DFT results

cubic AlPt₇ (Fm3̄m, no. 225)
functional: optB86b-vdW
DOS within ~0.4 eV of E_F: 0.993 states/eV per atom

cubic ordered NbCoSi₀.₇₅Ge₀.₂₅ (P4̄3m, no. 215)
functional: DFT-r2SCAN
transverse sound velocity v_t of the polycrystalline aggregate: 4.021 km s⁻¹
θ_D from the mean sound velocity: 542.8 K